Simulation summary

(100) monoclinic Cu2Ag3Co surface (space group C2/m), 8.2 Å film
functional: DFT (r2SCAN)
density of electronic states g(E) within roughly 0.2 eV on either side of the Fermi level: 0.399 states/eV per atom
spin polarization near EF: -20.72 %
max. atomic spin moment ms: 1.868 μ_B

Mg4ScZn5 (space group P4/mmm), (110) surface, 9.2 Å film
functional: DFT (PBEsol)
work function φ: 3.78 eV

Cs2LiCrBr6 (space group P-3m1)
functional: DFT (PBEsol)
C44: 2.87 GPa
max. atomic spin moment ms: 2.740 μ_B
νH: 0.284
longitudinal sound velocity vl (polycrystalline): 2.192 km s⁻¹
aggregate shear-wave velocity VS: 1.204 km s⁻¹
ΘD (elastic): 127.9 K

(010) orthorhombic BeCsBr3 surface (space group Cmc2_1), 7.1 Å film
functional: TM
calculated direct band gap: 4.795 eV

NbVSe4 (space group C2/m)
functional: r2SCAN+D3(BJ)
calculated bandgap: 0.00 eV

Pd3AuSb8 (space group R-3), (0001) surface, 3.8 Å film
functional: DFT (PBEsol)
density of electronic states g(E) within roughly 0.2 eV on either side of the Fermi level: 0.427 states/eV per atom

orthorhombic Ca2Cs2H2Cl3F (space group Fmmm)
functional: hybrid DFT (HSE06)
formation energy: -1.94 eV per atom

orthorhombic barium trisulfide (space group Aea2)
functional: hybrid DFT (HSE06)
unit-cell parameter a: 7.094 Å
length of lattice vector b: 8.556 Å
unit-cell parameter c: 7.619 Å
density: 3.354 g/cm^3
mean nearest-neighbour distance: 2.336 Å
minimum nearest-neighbour distance: 2.068 Å
experiment: BaS3 (P-421m): density = 3.94 g/cm³ (single crystal, X-ray density, X-ray diffraction)

tetragonal CoRuSrAs2 (space group I-4m2)
functional: PBEsol+DMFT
largest long-lived d-shell local moment in the paramagnetic state: 0.115 μ_B
maximum equal-time d-shell moment: 1.466 μ_B

orthorhombic GaPt3Ba2 (space group Pmm2), neutral Ba vacancy (VBa) (next to 4 Ga and 8 Pt), 24-atom cell
functional: r2SCAN+SOC
density of electronic states g(E) within roughly 0.4 eV on either side of the Fermi level: 0.498 states/eV per atom

monoclinic Ga2Au8Mg (space group C2/m)
functional: DFT (PBEsol)
minimum nearest-neighbour distance: 2.673 Å

chalcopyrite cadmium silicon diarsenide, Mn-for-Si substitution (MnSi), 6.25% Mn
functional: DFT (r2SCAN)
calculated largest spacing between adjacent energy levels near the Fermi level: 0.683 eV
calculated energy of the lowest unoccupied state relative to the highest occupied state: 0.000 eV
experiment: undoped CdSiAs2 (chalcopyrite, I-42d): band gap = 1.55 eV

(110) tetragonal Cu3Ag2 surface (space group P4/nmm), 8.1 Å film
functional: hybrid DFT (HSE06)
density of electronic states g(E) within roughly 0.2 eV on either side of the Fermi level: 0.221 states/eV per atom

triclinic Sn2Hg3Ag4Se9 (space group P1)
functional: hybrid DFT (HSE06)
calculated largest spacing between adjacent energy levels near the Fermi level: 0.207 eV
calculated energy of the lowest unoccupied state relative to the highest occupied state: 0.207 eV

monoclinic Y4CSeS2 (space group P2/m), B-for-S substitution (BS) (site 2 of 2), 1 in 8
functional: hybrid DFT (HSE06)
substitution energy: 5.03 eV

BaSb2AlGaO7 (space group R3)
functional: hybrid DFT (HSE06)
formation energy referenced to the R32 phases of BaSb2Al2O7 and BaSb2Ga2O7: -0.020 meV atom⁻¹